Computed values

At the r2SCAN meta-GGA level, amorphous Ni55W45 with one added Ru atom (relaxed from the largest voids, mean over sites) (remark: not checked against measurements; a learned potential made the glass) shows a solution energy (against bulk Ru) of -0.02 eV and a solution energy at the easiest hop's saddle (against bulk Ru) of 2.40 eV. According to transition-state theory on ωB97M-V//r²SCAN+rVV10, SnCl4 adsorbed on H-passivated Si(100)-2×1 with each dimer atom bonded to one H (1.18 nm² cell) (remark: not checked against measurements) has a log10 of the rate constant of molecular desorption in s⁻¹ (150 °C) of 11.3, a log10 of the rate constant of molecular desorption in s⁻¹ (250 °C) of 12.2 and a log10 of the rate constant of molecular desorption in s⁻¹ (350 °C) of 12.8. At the optB88-vdW//rev-vdW-DF2 level, adsorbed NH2NH on Ni(111) (remark: the same calculation in rev-vdW-DF2 missed its lab check) shows a formation energy (against NH3(g) and H2(g)) of 0.62 eV. At the HSE06 ΔSCF on r²SCAN geometries level, an O atom (of a hydroxyl; neighbours Ga at 1.95 Å (which has 5 O), Ga at 1.96 Å (5 O); H at 0.975 Å; 0.98 Å from the defect) at interstitial H (charge +1; as a hydroxyl; nearest metals Ga at 2.3 Å, Ga at 2.4 Å, Ga at 2.5 Å, Ga at 2.7 Å and Ga at 3.1 Å) in Ga2O3 in the amorphous phase (remark: a learned potential made the glass; without the cell's charged background, about 0.2 eV higher per unit of positive charge) shows a core-level O 1s binding-energy shift (relative to its element's mean in the defect-free film) of 1.14 eV. At the r2SCAN meta-GGA level, B incorporated on the Ga sublattice in α-GaN (net spin 1 μB at charge +1 and 0 μB at charge 0) (remark: one charge would lose its carrier to a band; such energies were too low in their lab check) shows a vertical emission energy if radiative (electron capture at charge +1) of 1.54 eV and a vertical photoionization energy (hole release from charge +1) of 0.83 eV. At the HSE06 hybrid DFT level, the vacancy–H complex (V_In–H_i) in ZnGaInO4 (space group P2/m) (Ga and Zn ordered in rows, charge -1, spin 1/2, on the In site with 6 O at a mean 2.19 Å, about Cs symmetry, nucleus: Ga with 5 O at 1.87 to 2.17 Å, 3.7 Å from the atom with the most spin, mean of 2 alike) (remark: the isotropic part lacks core polarization) shows a principal ⁶⁹Ga hyperfine value (smallest in size) of -2.23 MHz, a principal ⁶⁹Ga hyperfine value (middle in size) of -3.29 MHz and a principal ⁶⁹Ga hyperfine value (largest in size) of -3.40 MHz. At the LAK on r²SCAN geometries level, an O atom (bonded to 3 In and 1 Zn; 3.35 Å from the defect) at an O vacancy holding two H (charge +2; as one H on metal and a hydroxyl; the missing O was bonded to 3 In; nearest metals In at 2.1 Å, In at 2.5 Å, Zn at 2.8 Å, In at 2.9 Å and Zn at 3.4 Å) in amorphous mixed oxide of indium, gallium and zinc in the atomic proportions 4:2:3 (remark: such values missed their lab check; a learned potential made the glass) shows a quadrupole coupling C_Q of ¹⁷O of 2.92 MHz. At the LC-ωPBE-D3(BJ)/SMD//B3LYP-D4 level, the wet-etch reaction in which liquid water breaks the Si-Si bond of silicon modeled as a Si(OH)F2-SiH3 cluster (3 further explicit waters, in pure water, associative path) (remark: this method missed its lab check) shows a Gibbs energy barrier at 25 °C (largest rise from the reactants or any minimum reached first) of 109.0 kJ/mol and a log10 of the Eyring rate per bond in s⁻¹ (25 °C, in pure water) of -6.3.